At the optB88-vdW on rev-vdW-DF2 geometries level, an ordered monolayer of the alkyne C14H26 (R-C≡CH → RCC* + ½ H2, R = dodecyl) on bare (111)-oriented copper surface (3.64 molecules/nm², 1 per cell) (remark: not checked against measurements; noisy by about 0.05 eV) shows a Φ_bare of 5.08 eV.